Q: What does r²SCAN+D3(BJ) give for trigonal F2 O6 P2 Si1 in P-3?
A: The mass density is 3.027 g/cm^3, the average nearest-neighbor distance is 1.535 Å, the a is 4.728 Å, the lattice constant c is 6.350 Å and the average nearest-neighbor distance at the 6-coordinate Si site is 1.761 Å.

Q: What does r2SCAN meta-GGA give for orthorhombic calcium manganese oxide (CaMnO2) in Pmmn (under 2 GPa)?
A: The mass density is 4.361 g/cm^3, the average nearest-neighbor distance is 2.234 Å and the average nearest-neighbor distance at the 2-coordinate Mn site is 2.188 Å.

Task: estimate the r2SCAN meta-GGA result for cubic strontium tantalum oxide (Sr6TaO8) in Fm-3m (-3% biaxial strain parallel to (001)).
Answer: mass density 5.452 g/cm^3, average nearest-neighbor distance 2.266 Å, shortest O–neighbor distance in the first coordination shell 2.013 Å, longest center-to-vertex distance in the O coordination polyhedron 2.598 Å and strain perpendicular to the (001) plane 1.896 %

Task: estimate the HSE06 hybrid DFT result for SrMg2Ti2O7 in P1.
Answer: mass density 4.281 g/cm^3, average nearest-neighbor distance 1.961 Å, a 5.713 Å, b-axis lattice constant 5.714 Å and lattice constant c 8.639 Å

Q: What does r²SCAN+D3(BJ) give for C10H4As2S2 in P21/c?
A: The mass density is 2.520 g/cm^3, the average nearest-neighbor distance is 1.354 Å, the a is 3.156 Å, the b-axis lattice constant is 9.225 Å, the lattice constant c is 15.38 Å and the β (conventional cell) is 95.67 deg.

Q: What does r2SCAN meta-GGA give for Ta2MoSi2C5 in P3m1 (P3m1 order with 21% unlike pairs)?
A: The mass density is 7.704 g/cm^3, the average nearest-neighbor distance is 1.970 Å, the a is 3.210 Å and the lattice constant c is 27.73 Å.

Q: What does r2SCAN meta-GGA give for orthorhombic Ni2Ag6In intermetallic in Immm?
A: The mass density is 10.09 g/cm^3, the average nearest-neighbor distance is 2.730 Å, the a is 4.034 Å, the b-axis lattice constant is 8.411 Å, the lattice constant c is 8.533 Å and the average nearest-neighbor distance at the 12-coordinate Ni site is 2.807 Å.

Task: estimate the HSE06 hybrid DFT result for tetragonal lead silver sulfide (PbAg2S2) in I41/amd.
Answer: mass density 6.778 g/cm^3, average nearest-neighbor distance 2.504 Å, a 6.096 Å, lattice constant c 12.85 Å and average nearest-neighbor distance at the 6-coordinate Pb site 3.032 Å

Q: What does DFT (PBEsol) give for rock salt LuBi (uniaxial [001] strain of -0.5%)?
A: The mass density is 11.10 g/cm^3, the average nearest-neighbor distance is 3.051 Å, the shortest Lu–neighbor distance in the first coordination shell is 3.051 Å, the longest center-to-vertex distance in the Lu coordination polyhedron is 3.068 Å and the mean transverse normal strain is 0.046 %.

Q: What does HSE06 hybrid DFT give for monoclinic Cd5 Hg1 S3 Te3 in Cm?
A: The mass density is 5.697 g/cm^3, the average nearest-neighbor distance is 2.622 Å, the a is 16.30 Å, the b-axis lattice constant is 4.409 Å, the lattice constant c is 10.45 Å and the β (conventional cell) is 105.5 deg.

Q: What does r2SCAN meta-GGA give for tetragonal ScMn2Al4 intermetallic in I4/mmm?
A: The mass density is 4.011 g/cm^3, the a is 6.498 Å, the lattice constant c is 5.152 Å and the average nearest-neighbor distance at the 9-coordinate Al site is 2.680 Å.

Q: What does r2SCAN meta-GGA give for tetragonal cesium titanium tungsten nitride (Cs2TiWN4) in I-4?
A: The mass density is 5.678 g/cm^3, the average nearest-neighbor distance is 2.266 Å, the a is 6.116 Å, the lattice constant c is 8.655 Å and the average nearest-neighbor distance at the 4-coordinate Cs site is 3.473 Å.

Task: estimate the rev-vdW-DF2 result for monoclinic Cl1 I1 Pb1 in C2/m.
Answer: mass density 5.510 g/cm^3, average nearest-neighbor distance 3.008 Å, a 14.25 Å, b-axis lattice constant 4.483 Å, lattice constant c 7.561 Å and β (conventional cell) 112.7 deg

Task: estimate the r2SCAN meta-GGA result for monoclinic MnCo4Pt intermetallic in P2/m.
Answer: mass density 10.93 g/cm^3, average nearest-neighbor distance 2.475 Å, a 4.395 Å, b-axis lattice constant 2.668 Å, lattice constant c 6.297 Å and β (conventional cell) 92.56 deg

Task: estimate the DFT (PBEsol) result for orthorhombic Ir4Ni5Pt intermetallic in Amm2.
Answer: mass density 16.82 g/cm^3, average nearest-neighbor distance 2.560 Å, a 3.724 Å, b-axis lattice constant 3.723 Å, lattice constant c 17.91 Å and average nearest-neighbor distance at the 12-coordinate Ir site 2.601 Å

Task: estimate the DFT (PBEsol) result for Mn3FePt4 in P4/mmm (remark: not the ground state).
Answer: mass density 14.74 g/cm^3, average nearest-neighbor distance 2.666 Å, a 2.807 Å, lattice constant c 14.32 Å and first-shell ⟨d⟩ at the Pt site 2.777 Å

Task: estimate the DFT (PBEsol) result for Mg4ZrScFe2Rh8 in I4/mmm.
Answer: mass density 8.264 g/cm^3, average nearest-neighbor distance 2.649 Å, a 6.160 Å, lattice constant c 12.37 Å and average nearest-neighbor distance at the 8-coordinate Sc site 2.717 Å

Task: estimate the r2SCAN meta-GGA result for monoclinic Br1 Fe1 O2 in C2/m.
Answer: mass density 5.303 g/cm^3, average nearest-neighbor distance 2.062 Å, a 5.595 Å, b-axis lattice constant 3.196 Å, lattice constant c 5.949 Å and β (conventional cell) 98.97 deg

Q: What does DFT (PBEsol) give for orthorhombic LuMnRh2 intermetallic in Pmmm?
A: The mass density is 11.42 g/cm^3, the average nearest-neighbor distance is 2.741 Å, the a is 3.334 Å, the b-axis lattice constant is 4.352 Å, the lattice constant c is 4.368 Å and the average nearest-neighbor distance at the 12-coordinate Lu site is 2.857 Å.

Q: What does r2SCAN meta-GGA give for trigonal hafnium titanium bismuth arsenide (Hf3TiBi2As2) in P-3m1 (P-3m1 site ordering, fraction of unlike pairs = 50%)?
A: The mass density is 10.96 g/cm^3, the average nearest-neighbor distance is 2.708 Å, the a is 3.903 Å and the lattice constant c is 26.44 Å.

Q: What does r²SCAN+D3(BJ) give for C4Cl3CoO4Ge in R3?
A: The mass density is 2.340 g/cm^3, the average nearest-neighbor distance is 1.501 Å, the a is 9.843 Å, the lattice constant c is 8.879 Å and the average nearest-neighbor distance at the 4-coordinate Ge site is 2.201 Å.

Task: estimate the r2SCAN meta-GGA result for orthorhombic ZrTa3Al2 intermetallic in Fmm2.
Answer: mass density 10.64 g/cm^3, average nearest-neighbor distance 2.699 Å, a 5.179 Å, b-axis lattice constant 9.186 Å, lattice constant c 9.030 Å and average nearest-neighbor distance at the 10-coordinate Al site 2.725 Å

Task: estimate the DFT (PBEsol) result for monoclinic silver lithium tungsten oxide (AgLiWO4) in C2 (C2 ordered phase).
Answer: mass density 6.180 g/cm^3, average nearest-neighbor distance 1.866 Å, a 8.027 Å, b-axis lattice constant 7.775 Å, lattice constant c 9.955 Å and β (conventional cell) 109.8 deg

As measured, HgS (phase not stated) has a density of 8.1 g/cm³ (given as specific gravity).
Task: estimate the r2SCAN meta-GGA result for HgS in P3m1.
Answer: mass density 7.378 g/cm^3, average nearest-neighbor distance 2.571 Å, a 4.200 Å, lattice constant c 68.57 Å and average nearest-neighbor distance at the 4-coordinate Hg site 2.572 Å

Q: What does r2SCAN meta-GGA give for orthorhombic V2Ni3Pd3 intermetallic in Fmmm?
A: The mass density is 9.605 g/cm^3, the average nearest-neighbor distance is 2.613 Å, the a is 7.338 Å, the b-axis lattice constant is 7.445 Å, the lattice constant c is 7.560 Å and the average nearest-neighbor distance at the 12-coordinate Ni site is 2.633 Å.

Q: What does HSE06 hybrid DFT give for Ba3CdO4 in Amm2?
A: The mass density is 6.087 g/cm^3, the average nearest-neighbor distance is 2.462 Å, the a is 5.243 Å, the b-axis lattice constant is 7.843 Å, the lattice constant c is 7.808 Å and the average nearest-neighbor distance at the 2-coordinate Cd site is 2.157 Å.

Q: What does r2SCAN meta-GGA give for rhombohedral Bi2 Ga3 In4 P5 in R3m?
A: The mass density is 6.761 g/cm^3, the average nearest-neighbor distance is 2.686 Å, the a is 3.819 Å, the lattice constant c is 72.42 Å and the average nearest-neighbor distance at the 6-coordinate Bi site is 3.227 Å.

Task: estimate the DFT (PBEsol) result for orthorhombic Ce2 Li2 O2 S1 Te1 in Imma.
Answer: mass density 5.586 g/cm^3, average nearest-neighbor distance 2.420 Å, a 5.643 Å, b-axis lattice constant 5.672 Å, lattice constant c 18.04 Å and average nearest-neighbor distance at the 7-coordinate Li site 2.630 Å

Q: What does HSE06 hybrid DFT give for orthorhombic Cl3 Cr1 F1 Tl2 in Immm?
A: The mass density is 5.402 g/cm^3, the average nearest-neighbor distance is 2.568 Å, the a is 3.978 Å, the b-axis lattice constant is 5.436 Å, the lattice constant c is 16.66 Å and the average nearest-neighbor distance at the 2-coordinate Cr site is 1.989 Å.

Q: What does DFT (PBEsol) give for Mn4Fe2InGa in Pmmm?
A: The mass density is 8.549 g/cm^3, the average nearest-neighbor distance is 2.502 Å, the a is 3.428 Å, the b-axis lattice constant is 3.877 Å, the lattice constant c is 7.543 Å and the average nearest-neighbor distance at the 12-coordinate In site is 2.663 Å.

Q: What does r²SCAN+D3(BJ) give for triclinic tin gold chloride (SnAu2Cl8) in P-1?
A: The mass density is 4.767 g/cm^3, the average nearest-neighbor distance is 2.338 Å, the a is 5.527 Å, the b-axis lattice constant is 7.316 Å, the lattice constant c is 7.486 Å and the first-shell ⟨d⟩ at the Cl site is 2.419 Å.

Q: What does DFT (PBEsol) give for MnRhIr6 in Fmmm?
A: The mass density is 19.86 g/cm^3, the average nearest-neighbor distance is 2.657 Å, the a is 5.380 Å, the b-axis lattice constant is 7.594 Å, the lattice constant c is 10.73 Å and the average nearest-neighbor distance at the 12-coordinate Ir site is 2.688 Å.